Computed values

an O vacancy holding one H in amorphous In-Sn oxide (In:Sn = 5:1) was studied in HISS (remark: a learned potential made the glass; not checked against measurements), where its standard deviation over sites of the reaction energy per H of filling the vacancy from H2 gas (charge 0 when empty and +1 when filled, Fermi level at the conduction band minimum) equals 0.85 eV and its standard deviation over sites of the reaction energy per H of filling the vacancy from H2 gas (charge +2 when empty and +1 when filled, Fermi level at the conduction band minimum) equals 0.51 eV.
Within HSE06 (relaxed in HSE06), a single H substituting for one O in amorphous Sn–Zn oxide of composition Sn:Zn = 1:1 (remark: a learned potential made the glass; not checked against measurements) is found to have a standard deviation over sites of the reaction energy per H of filling the vacancy from H2 gas (charge 0 when empty and +1 when filled, Fermi level at the conduction band minimum) of 0.42 eV and a standard deviation over sites of the reaction energy per H of filling the vacancy from H2 gas (charge +2 when empty and +1 when filled, Fermi level at the conduction band minimum) of 0.35 eV.